rev-vdW-DF2 run on CH₃O on O-precovered Ru(101̄5) (8.9 O/nm²), surface cell area 1.35 nm² (remark: the layer rearranges into a higher form than its reference, and a lower one may exist; the search may have missed a lower arrangement of the layer) finished: minimum bond length from adsorbed-species oxygen to surface ruthenium = 2.05 Å, r(C–H) within the adsorbate = 1.10 Å, r(C–O) within the adsorbate = 1.44 Å